GeSi3O8 [C2/m], +3% biaxial strain in the (100) plane, other dimensions held / DFT (PBE) / mean electron effective mass 0.34 electron masses
BaCaTi2O6 [Imm2] / RPBE / mean electron effective mass 0.93 electron masses
Al₄PAs₂Sb [Pmm2] / DFT (PBEsol) (remark: doubtful) / mean electron effective mass 0.28 electron masses
Zn2SnSiO6 [R3], +0.8% biaxial strain in the (0001) plane / DFT (PBEsol) / mean electron effective mass 0.25 electron masses
ordered GaP₀.₇₅As₀.₂₅ [Cm], ε_[010] = +3%, uniaxial / DFT (PBEsol) / mean electron effective mass 0.08 electron masses
MnBiS₂Cl [C2/m], +3% equibiaxial strain in (001) / DFT (PBEsol) / mean electron effective mass 0.57 electron masses
ordered Ge₂.₅Si₀.₅N₄ [F4̄3m], uniaxial [001] strain of +1.5%, laterally clamped / DFT (PBE) / mean electron effective mass 0.40 electron masses
ordered In₀.₅Ga₁.₅O₃ [R3] / DFT (PBE) / mean electron effective mass 0.22 electron masses
SnO₂ [Fd3̄m], under 1.5 GPa pressure / revPBE / mean electron effective mass 0.23 electron masses [measured: SnO2 (P42/mnm) at ambient pressure: electron mass = 0.3 m_e (density-of-states)]
ordered Sn₀.₅Si₀.₅O₂ [P2₁/c], uniaxial [100] strain of +2%, laterally clamped / TPSS / mean electron effective mass 0.27 electron masses
BaSrMg4Sb4 [P-3m1], on the lattice of BaSrMg4Bi4 / DFT (PBE) / mean electron effective mass 0.34 electron masses
high quartz (SiO₂) / DFT (PBEsol) / mean electron effective mass 0.52 electron masses [measured: SiO2 (amorphous): electron mass = 0.5 m_e (film, tunnelling effective mass, thermally grown thin oxide, Fowler-Nordheim tunnelling)]
Ba₂SnTiO₆ [P4/mmm] / DFT (PBE) / mean electron effective mass 0.66 electron masses
SbSBr [Pnma], with the lattice vectors of SbSI / r2SCAN+rVV10 / mean electron effective mass 0.47 electron masses
tetragonal PbTiO₃ / optB88-vdW (remark: doubtful: the k-points may have missed a band edge, or a crossing of bands) / mean electron effective mass 0.85 electron masses
ordered W₀.₂₅Mo₀.₇₅Te₂ [P6̄m2], ε_[11̄00] = +3%, uniaxial / DFT-LDA (remark: doubtful) / mean electron effective mass 0.84 electron masses
Re₃S₄Cl [P1̄], biaxially strained by +3% in the (001) plane, cell otherwise fixed / PBE+D3(BJ) (remark: doubtful) / mean electron effective mass 1.30 electron masses
glaserite-type K3NaSe2O8 [P-3m1], +3% uniaxial strain along [1-100], other dimensions held / r2SCAN meta-GGA / mean electron effective mass 0.56 electron masses
BaMgTe₂O₇ [Ama2], uniaxial [100] strain of +3%, laterally clamped / r2SCAN meta-GGA / mean electron effective mass 1.05 electron masses
Mn2SSe [C2/m], +1.6% uniaxial strain along [001] / DFT (PBEsol) (remark: doubtful: the gap is so narrow that the bands may be inverted) / mean electron effective mass 0.82 electron masses
SnSSe [Cc], ε_[010] = +1.6%, uniaxial / DFT (PBEsol) / mean electron effective mass 0.23 electron masses
monoclinic NiP₂ [C2/c], +1.6% equibiaxial strain in (100) / DFT (PBEsol) (remark: doubtful: the gap is so narrow that the bands may be inverted) / mean electron effective mass 0.13 electron masses
zinc-blende BP [F4̄3m] / r2SCAN+rVV10 / mean electron effective mass 0.30 electron masses [measured: electron mass = 0.67 m_e (zincblende, 300 K)]
SrAl₂ZrO₆ [P4/mmm] / r2SCAN meta-GGA / mean electron effective mass 0.65 electron masses
Li₂TaNbO₆ [P4/m], under 10 GPa pressure / DFT (PBEsol) / mean electron effective mass 0.45 electron masses
ScGaB₂N₄ [P4̄2m], ε_[110] = +0.8%, uniaxial / DFT (PBE) / mean electron effective mass 1.05 electron masses
TiO₂ [P6₄22], -3% equibiaxial strain in (0001) / DFT-LDA / mean electron effective mass 1.12 electron masses [measured: unstrained TiO2 (anatase, I41/amd): electron mass = 1 m_e (single crystal)]
SnGeTi₂O₈ [Pmmm], ε_[001] = +0.8%, uniaxial / DFT (PBE) / mean electron effective mass 0.47 electron masses
Pb₂CdSe₃ [Immm] / DFT (PBE) (remark: doubtful: the gap is so narrow that the bands may be inverted) / mean electron effective mass 0.16 electron masses
CuTaO₃ [R3̄c] / PBEsol+U / mean electron effective mass 0.58 electron masses
Mg₂InAl₃O₈ [Cm], -1.6% equibiaxial strain in (100) / PBEsol+D3(BJ) / mean electron effective mass 0.35 electron masses
Cs₂Ag₂TiSe₄ [P4₂/mcm] / r2SCAN meta-GGA / mean electron effective mass 0.92 electron masses